First-principles data

orthorhombic BaSi₂ by Boltzmann equation in the hybrid HSE06 => coherence fraction κC/κL at 300 K (HSE06, BTE) 7.38 %, κL,max/κL,min at 300 K (HSE06, BTE) 1.26, smallest eigenvalue of κ_lat (HSE06, phonon BTE, T = 300 K) 1.17 W/m·K, phonon ⟨Γ/ω⟩ at 300 K (HSE06, BTE) 2.62 %, orientation-averaged phonon thermal conductivity at 300 K calculated with the HSE06 hybrid functional 1.32 W/m·K [experimental value: thermal conductivity 1.55 W/(m K) (293 K)]